Computed values

At the DFT (r2SCAN) level, SnWO4 [I41/a] shows a D_calc of 7.05 g/cc and an energy of cohesion of 5.71 eV atom⁻¹.